Computed values

## clean Mo(110) compared with amorphous SiO2 with an OH density of 4.1 nm⁻², initial uptake of GaCl3 after the inhibitor aniline (100 Pa; a full layer wherever it stays), precursor partial pressure 10 Pa
transition-state theory on optB88-vdW//r²SCAN+rVV10 (no better than guessing on published processes) results
remark: r2SCAN+rVV10 missed its lab check on sticking probabilities; first steps on ideal surfaces, not a film's selectivity; one patch of a glass that a learned potential made; the limits are for a further step that takes 1 s or no time; the slab has a lower form; this approach missed its lab check on selectivity; uptake on Mo(110) is rough
lower bound on log10(r_uptake on Mo(110) / r_uptake on SiO2) at 150 °C: -3.3
lower bound on log10(r_uptake on Mo(110) / r_uptake on SiO2) at 250 °C: -5.5
lower bound on log10(r_uptake on Mo(110) / r_uptake on SiO2) at 350 °C: -6.7
maximum log10 ratio of uptake rates, Mo(110) over SiO2, at 150 °C (upper bound): 0.2
maximum log10 ratio of uptake rates, Mo(110) over SiO2, at 250 °C (upper bound): 0.6
maximum log10 ratio of uptake rates, Mo(110) over SiO2, at 350 °C (upper bound): 1.2